According to binary-encounter-Bethe (BEB) theory on G0W0 levels//ωB97X-D3(BJ), gaseous ZrCl3(NEt2) (name: trichloro(diethylamido)zirconium) (remark: not checked against measurements) has a total electron impact ionisation cross-section at 70 eV of 28.3 Å², a total electron impact ionisation cross-section at 100 eV of 27.3 Å², a total electron impact ionisation cross-section at 200 eV of 21.4 Å², a total electron impact ionisation cross-section at 500 eV of 12.4 Å² and a total electron impact ionisation cross-section at 1000 eV of 7.46 Å².